Calculated properties

Task: estimate the GGA-PBEsol result for Cd-doped wurtzite ZnO with Cd on 8.33% of cation sites ((0001) film at -1% biaxial strain, one quasi-random Zn44Cd4O48 cell) (remark: not checked against measurements; the gap is narrow, which makes responses unsure).
Answer: electromechanical coupling factor kt² 5.7 %

Task: estimate the HSE06 on r2SCAN geometries result for an O atom (bonded to 1 Ga and 3 Zn; 3.01 Å from the defect) at an O vacancy (charge +2; the missing O was bonded to 2 Ga and 1 Zn; nearest metals Zn at 2.6 Å, Ga at 2.9 Å, Ga at 3.0 Å, Zn at 3.1 Å and Zn at 3.2 Å) in a-InGaZnO (In:Ga:Zn = 1:1:2) (remark: such values missed their lab check; a learned potential made the glass; includes a lasting rearrangement of the glass).
Answer: ¹⁷O quadrupolar coupling constant C_Q -2.94 MHz

Task: estimate the r2SCAN on HSE06 geometries result for the Sc(Mg)-Ti(Mg) complex in MgO (charge 0, spin 3/2, about C2v symmetry, nucleus: O with 5 Mg at 2.03 to 2.11 Å and 1 Ti at 2.21 Å, 2.21 Å from the atom with the most spin, mean of 2 alike) (remark: in a test radical the isotropic part was over 25% off the all-electron value).
Answer: isotropic ¹⁷O hyperfine constant A_iso -1.97 MHz and anisotropic part b of the ¹⁷O hyperfine interaction (A∥ = a_iso + 2b) 1.06 MHz

Q: What does rev-vdW-DF2 give for the reaction TiBr4* + H* → TiBr3* + HBr* on Al-terminated γ-TiAl(110) precovered with 8.8 H per nm² (1.37 nm² cell) (remark: this method missed its lab check on clean surfaces' barriers; the layer rearranges into a higher form than its reference, and a lower one may exist; the path's real top is probably higher; only an estimate, as no saddle converged; the clean surface's value is doubtful)?
A: The ETS(covered) − ETS(clean), both relative to the gas phase is 0.87 eV.

Q: What does HSE give for As on Si's site next to interstitial C in 4H-SiC (space group P63mc) (in its lowest form at each charge) (remark: not checked against measurements)?
A: The defect level E(0/-1) − Ev, hydrostatic strain with ΔV/V₀ = -1.5% is 2.153 eV, the defect level E(0/-1) − Ev, hydrostatic strain with ΔV/V₀ = +1.5% is 2.129 eV, the (0/-1) charge transition level above the VBM at -2% biaxial strain in the (001) plane is 2.043 eV, the (0/-1) charge transition level above the VBM at +2% biaxial strain in the (001) plane is 2.021 eV, the CTL (0/-1) from the valence band edge at -1% strain, [100] uniaxial loading, most favourable orientation is 2.051 eV and the CTL (0/-1) from the valence band edge at +1% strain, [100] uniaxial loading, most favourable orientation is 2.092 eV.

Task: estimate the harmonic transition-state theory on optB88-vdW//rev-vdW-DF2 result for the surface dissociation step CHC(C)NH₂* + * → CHC(C)NH* + H* on Co/Si-terminated CoSi₂(110) (remark: the same calculation in rev-vdW-DF2 missed its lab check on barriers).
Answer: log10 k_fwd (s⁻¹) at 200 °C 4.4, log10 k_fwd (s⁻¹) at 300 °C 5.7, log10 k_fwd (s⁻¹) at 400 °C 6.7 and log₁₀(k_−1/s⁻¹), reverse step, per site with θ = 1 for each reacting adsorbate, T = 300 °C 2.1

Task: estimate the LAK on r2SCAN geometries result for a Ga atom (bonded to 5 O at 1.85 to 2.03 Å) in a-GaZnO (Ga:Zn = 1:1) (defect-free, quenched sample 5) (remark: such values missed their lab check; a learned potential made the glass).
Answer: ⁷¹Ga C_Q -15.1 MHz

Task: estimate the ωB97X-D3(BJ) result for the reactant complex of the gas-phase protolysis TaBr2F3 + HF → TaBrF4 + HBr (singlet).
Answer: entropy change from the isolated reactants at 298 K and 1 bar -128.7 J/(mol K) and net charge of the first reactant fragment from Hirshfeld population analysis -0.15 e

Task: estimate the DD-r2SCAN result for the F(O)-Hf(La) complex in A-type La₂O₃ (in its lowest form at each charge) (remark: not checked against measurements).
Answer: lowest principal value of the defect elastic dipole, q = +2, Fermi energy at the valence-band maximum (expansion positive) -8.7 eV, intermediate principal value of the elastic dipole tensor (positive = expansive) for charge state +2, Fermi level at the VBM -6.5 eV and maximum principal elastic dipole, charge +2, EF − E_VBM = 0 (positive for expansion) -2.6 eV

Task: estimate the r²SCAN result for As on Si's site near the interface of pseudomorphic Si0.75Ge0.25 on Si(001) (2.1 Å into the Si0.75Ge0.25 from interface 1, at a site bonded to 4 Si) (remark: one site in one model; shallow levels aren't counted).
Answer: lowest-energy charge state over the entire Si₀.₇₅Ge₀.₂₅ bandgap 1 e

Q: What does r²SCAN give for the Y(Al)-Hᵢ complex in AlN (charge +1)?
A: The 2-atom average QTAIM charge for the higher-valued of 2 kinds of N site 3.2 Å from the defect centre is -2.26 e, the mean QTAIM charge q(N) of 2 atoms 3.3 Å from the centre of the defect is -2.39 e and the mean QTAIM charge q(Al) of 3 atoms 3.8 Å from the centre of the defect is 2.40 e.

Task: estimate the binary-encounter-Bethe (BEB) theory on G0W0 levels//ωB97X-D3(BJ) result for gaseous TiCp2Me (name: bis(cyclopentadienyl)(methyl)titanium) (remark: not checked against measurements).
Answer: total cross section for ionization by electron impact at 8 eV 0.126 Å², total cross section for ionization by electron impact at 10 eV 1.25 Å², total cross section for ionization by electron impact at 12 eV 3.05 Å², total cross section for ionization by electron impact at 15 eV 6.76 Å², total cross section for ionization by electron impact at 20 eV 13.6 Å² and total cross section for ionization by electron impact at 30 eV 23.4 Å²

Q: What does GGA-PBEsol give for interstitial boron at the coincidence interface of NiAl(110) and wurtzite AlN(0001̄) with N termination (one solute atom per 0.93 nm², matched at 8:11 surface cells, rotated by 12.4°, AlN strained by 3.7% and -2.7%) (remark: the same calculation in r2SCAN missed its lab check; an idealized interface, with no sites tried inside the AlN; the fracture surfaces are metastable; the conductor would break within itself first)?
A: The Rice-Wang ΔW_sep per solute, solute retained on the cleaved NiAl surface (< 0 embrittling) is -0.29 eV.

Q: What does GGA-PBEsol give for the band of the skeletal bend at O bonded to C and Ru (mixed with the skeletal bend at Ru bonded to four O; one mode per cell) at the reacting site after the step O-Ru(C5H5)* + HCOOH → O-Ru(O2CH)* + CpH (earlier: RuCp2 binds at O-H and loses Cp as CpH) on hydroxylated (101) face of α-cristobalite SiO₂ with 4.9 OH nm⁻² present as single silanols (1.6 nm² cell) (remark: not checked against measurements; the product may have lower forms)?
A: The absolute IR intensity A per cell (E-field perpendicular to the surface) is 15 km/mol.

Q: What does GGA-PBEsol give for antipolar orthorhombic (Pbca) ZrO₂ doped with 6.25 cat.% Ga, charge-compensated by oxygen vacancies on 1.56% of the O sites (clamped to the polar phase's (111) plane at -1% biaxial strain, in its own lowest orientation, one quasi-random Zr30Ga2O63 cell) (remark: not checked against measurements)?
A: The shortest pseudocubic lattice parameter is 4.996 Å, the intermediate edge length of the pseudocubic cell is 5.056 Å and the longest pseudocubic lattice constant is 5.212 Å.

Q: What does RPBE//rev-vdW-DF2 give for the reaction RhCp(CO)2* → RhCp(CO)* + CO* on Rh(211) precovered with 1.7 (Cp) per nm² (1.78 nm² cell) (remark: the layer rearranges into a higher form than its reference, and a lower one may exist; an adsorbate's ring lies on the surface, and has nearly left its metal; the search may have missed a lower arrangement of the layer)?
A: The activation energy (Ea) relative to the adsorbed reactant state is 0.15 eV.

Task: estimate the RPBE//r2SCAN+rVV10 result for the reaction PH2* + H* → PH* + H2(g) (elimination from an adsorbed fragment; the group's H leaves with the other site's H) at two bonded surface atoms (Ga-PH2 and Sb-H) on GaSb (110) surface, otherwise clean (1.58 nm² cell) (remark: not checked against measurements).
Answer: ΔE to the non-interacting products (reaction energy) 0.22 eV, energy of reaction to the adsorbed products (desorption not included) 0.31 eV and energy cost of desorbing the gaseous product from the surface -0.09 eV

Q: What does optB88-vdW//rev-vdW-DF2 give for the surface dissociation step SiICH₃* + * → SiCH₃* + I* on Si/Ti-terminated Ti₅Si₃(0001) (remark: the same calculation in rev-vdW-DF2 missed its lab check; the program warned about an electronic state; the saddle is mainly another motion than the bond's breaking)?
A: The activation energy (Ea) relative to the adsorbed reactant state is 0.66 eV.

Task: estimate the LAK ΔSCF on r2SCAN geometries result for an O atom (of a hydroxyl; neighbours Ga at 1.83 Å (which has 4 O), Zn at 1.92 Å (4 O); H at 0.981 Å; 0.98 Å from the defect) at interstitial H (charge +1; as a hydroxyl; nearest metals Ga at 2.4 Å, Zn at 2.6 Å, Ga at 2.7 Å, Ga at 2.9 Å and Zn at 3.0 Å) in a-InGaZnO (In:Ga:Zn = 1:3:2) (remark: a learned potential made the glass; without the cell's charged background, about 0.2 eV higher per unit of positive charge).
Answer: O 1s core-level binding energy shift relative to the O average in the defect-free film 1.85 eV

Q: What does r²SCAN give for gallium diffusing interstitially in NiSi₂ (space group Fm3̄m, no. 225)?
A: The Bader atomic charge of gallium in the transition-state configuration is 0.08 e, the m_Ga at the TS is 0 μB, the saddle-point relaxation volume is 21.6 Å3, the shortest Ga–Si separation in the transition-state geometry is 2.28 Å and the shortest Ga–Ni separation in the transition-state geometry is 2.36 Å.

Q: What does r²SCAN give for interstitial Cl in ZrSi2 (space group Cmcm) (most stable site, Cl takes a site of Si and pushes that atom out, Cl next to 2 Zr and 7 Si, host Si displaced off the lattice sites)?
A: The QTAIM atomic charge q(Cl) is -0.80 e and the Cl Bader volume is 17.6 Å3.

Q: What does HSE06-D3(BJ) on r2SCAN+rVV10 geometries give for O₂ (one molecule) on free-standing h-BN monolayer with a mono-H-terminated 13-atom pore (the three rings about one B, 9 rim atoms) (in its physisorption well)?
A: The total m_spin is 2 μB and the calculated occupied–unoccupied gap at the Brillouin-zone centre (92-atom periodic sheet) is 2.22 eV.

Task: estimate the PBEsol on r2SCAN geometries result for the recoil ejection of Hf from the surface of monoclinic HfO₂(1̄11), initially bare, with O replaced by 2 Cl at 3.1 per nm² (kick along the outward normal to the Hf atom, which has 4 Hf-O and 2 Hf-Cl bonds to the surface and lies 2.33 Å below the highest atom, 1.31 nm² cell at 0 K) (remark: not checked against measurements).
Answer: unrelaxed binding energy of Hf (cost of removal as a neutral atom, all atoms fixed) 23.25 eV

Task: estimate the rev-vdW-DF2 result for CHOH on Ir(111) precovered with C5HF6O2 (hfac) at 1.9 per nm² (1.61 nm² cell, hfac: hexafluoroacetylacetonate).
Answer: nearest surface Ir distance from adsorbate C 1.93 Å, d(C–H) in the adsorbate 1.11 Å, d(C–O) in the adsorbate 1.29 Å and d(O–H) in the adsorbate 1.03 Å

Task: estimate the r2SCAN with HSE06 band edges result for Pt(Ga) in luzonite Ga₀.₇₅Al₀.₂₅As (space group P4̄3m, no. 215) (an ordered alloy, in the growth that favours it most, with chemical potentials relative to the elements of -1.24 eV for Pt and -0.64 eV for Ga) (remark: not checked against measurements).
Answer: charge-state +2 formation energy (EF at the VB maximum) 2.27 eV, charge-state +1 formation energy (EF at the VB maximum) 2.33 eV, charge-state 0 formation energy (EF at the VB maximum) 2.67 eV, charge-state -1 formation energy (EF at the VB maximum) 3.48 eV, charge-state -2 formation energy (EF at the VB maximum) 4.79 eV and charge-state -3 formation energy (EF at the VB maximum) 6.66 eV

Q: What does rev-vdW-DF2 give for the transition state for diffusion of B into the stepped Ru(10-15) surface (1.0 B atoms/nm², between its most stable site on the surface and that up to 2.15 Å deep) (remark: the highest saddle may be that of a move along the surface; the saddle leads to a state with a displaced host atom)?
A: The maximum displacement of the host atoms is 1.49 Å and the elastic energy of the host crystal is 2.43 eV.

Task: estimate the r2SCAN+rVV10 result for polar Pca2₁ Hf₀.₅Zr₀.₅O₂ with cation-site La and anion-site H fractions of 3.12% and 1.56% respectively (stress-free, one quasi-random Zr16Hf15LaO63H cell, single domain, axis 1 the long one and 3 along the polarization as counted from fluorite).
Answer: clamped-ion piezoelectric constant e33 0.62 C m⁻², e33^int -2.17 C m⁻² and unrelaxed-ion elastic constant C33 428 GPa

Q: What does RPBE//rev-vdW-DF2 give for Ta(CH₃)₃Cl₂* → Ta(CH₃)₃Cl* + Cl* on the Al-terminated Al₃Ta(110) surface with 7.2 CH₃/nm² preadsorbed (1.4 nm² cell) (remark: the layer has a lower arrangement that the search missed; only an estimate, as no saddle converged)?
A: The energy of the activated complex relative to the reactant in the gas phase is 3.13 eV.

Q: What does r²SCAN give for Mn(Ge) in rutile GeO₂ (space group P4₂/mnm, no. 136)?
A: The number of unpaired spins in charge state 0 is 3 and the local magnetic moment on the Mn atom in charge state 0, within its PAW sphere is 2.80 μB.

Task: estimate the rev-vdW-DF2//r2SCAN+rVV10 result for the etch step (*Ge)GeF3 + H(g) → *Ge• + GeHF3(g) (H• breaking the last Ge-Ge back bond) on Ge(111), with one H on each top Ge atom (1.25 nm² cell) (remark: not checked against measurements).
Answer: energy change of reaction, separated reactants to products after desorption -0.90 eV, ΔE_rxn (separated reactants → adsorbed products, before desorption) -1.12 eV and desorption energy of the gaseous reaction product 0.23 eV

Task: estimate the B3LYP-D4/C-PCM result for the first transition state in the aqueous cleavage of the Si-O bond of Si(OH)3-OC2H5 (a cluster model of deposited SiO2) by water (3 further explicit waters, in pure water, associative path; at this point: Si-O forms).
Answer: Si-O bond distance (bond to the leaving group) 1.663 Å, magnitude of the imaginary vibrational frequency 94 cm^-1, silicon–oxygen separation along the forming bond 2.176 Å and angle between the forming bond and the leaving-group bond 83 °

Q: What does HSE06-D3(BJ)//r2SCAN+rVV10 give for the etch step (*NH)2(*O)Si(OH) + HF(g) + NH3(g) → (*NH)(*O)SiF(OH) + *NH2 + NH3(g) (HF breaking the Si-N back bond, with NH3 as the proton's relay) on a-Si₂N₂O slab carrying 1.7 NH₂, 3.4 OH and 3.4 NH per nm² of surface (at the Si that starts bonded to O at 1.62, O at 1.66, N at 1.70 and N at 1.73 Å, whose 1.73 Å bond breaks, 1.18 nm² cell) (remark: r2SCAN+rVV10 missed its lab check on barriers; a higher saddle may lie on the way; a proton is already shared or passed in the adsorbed state; its edge-sharing tetrahedra may be unusually reactive; one patch of a glass that a learned potential made; one site of one small amorphous model; the surface is metastable, as it has a lower form)?
A: The activation energy from the adsorbed state is 1.21 eV.